DFT (r2SCAN) run on Ta2Ti5WMo4 [I4/mmm] finished: bulk modulus = 186 GPa
hybrid DFT (HSE06) run on Y8GaAl2 [P-1], neutral Ga-on-Al antisite, 33-atom cell, from the pure elements (remark: doubtful: it includes the strain energy of another functional's geometry) finished: defect formation energy = -0.43 eV
OFR2 run on AuCuF6 [P21/c], (110) surface, 8.6 Å film finished: work function = 7.59 eV
r2SCAN+rVV10 run on Ag2 Fe1 O8 Rb1 V2 [P-3, no. 147], neutral iron interstitial (Fe(i)), supercell size: 42 atoms (remark: not the ground state) finished: net spin moment of the cell = 17 μB, largest spin moment on one atom = 3.836 μB
DFT (r2SCAN) run on La3Pd2Ge4 [C2/m] finished: density = 7.293 g/cm³, mean distance to the nearest neighbour = 2.728 Å, lattice constant a = 11.47 Å, lattice constant b = 4.333 Å, lattice constant c = 8.605 Å, β of the conventional cell = 101.5 °
DFT (r2SCAN) run on Cu3Au-type MnPd3 (remark: doubtful: it includes the strain energy of another functional's geometry) finished: energy of formation = -0.36 eV/atom
HSE06+D3(BJ) run on InGa7Se4S4 [Pm], neutral Se vacancy (site 2 of 4), 32-atom cell finished: computed widest gap near the Fermi level = 0.886 eV, computed gap between filled and empty levels = 0.886 eV
PET-MAD-S 1.6 (machine-learned potential) run on ReI3 [P21/m] (remark: doubtful: it includes the strain energy of another functional's geometry) finished: energy of formation = -0.28 eV/atom; vs measured: ReI3 (phase not stated): formation enthalpy -10 kJ/mol, or -0.0259 eV/atom (single crystal, 298 K)
hybrid DFT (HSE06) run on Ba2Zn4In3Sn [P-4m2], Au substituting for Zn (site 2 of 3), 1 in 16 finished: substitution energy = -0.51 eV
DFT (r2SCAN) run on Ag2 Ca1 Mg5 [Immm, no. 71], (100) slab, film 9.0 angstroms in thickness finished: surface energy = 0.79 J/m2
SCAN+rVV10 run on PbCd7S8 [Amm2] finished: computed widest gap near the Fermi level = 0.876 eV, computed gap between filled and empty levels = 0.876 eV
DFT (r2SCAN) run on Ge1 Hg1 S1 [P3m1, no. 156], (11-20) slab, film 8.9 angstroms in thickness finished: ionization energy = 5.23 eV